DFT results

lead metagermanate (PbGeO3) in No. 148 was studied in r²SCAN+rVV10, where its ΔH_f equals -1.69 eV/atom.

Within r2SCAN meta-GGA, the calcium magnesium oxide Ca6Mg2O in No. 225 is found to have a G of 14 GPa and a Young's modulus of elasticity of 37 GPa.